PBEsol on HSE06 geometries predicts that a H–Mg defect pair (H_i–Mg_Al) in AlN (charge -1, spin 1/2, about Cs symmetry, nucleus: Al with 4 N at 1.87 to 1.92 Å and 1 H at 1.97 Å, 1.97 Å from the atom with the most spin, mean of 2 alike) (remark: this charge is never the stable one; the isotropic part lacks core polarization) has an isotropic ²⁷Al hyperfine coupling a of -2.34 MHz and an axial ²⁷Al hyperfine coupling b (A∥ = a + 2b) of 1.62 MHz.